silver at the Σ17 (530)[001] symmetric tilt boundary of bcc Mo, 1 solute atom per 0.87 nm² by DFT-r2SCAN (remark: not checked against measurements) => E$_{seg}$^FS (substitutional site in bulk Mo → most stable site on either fracture surface, negative = bound) -2.61 eV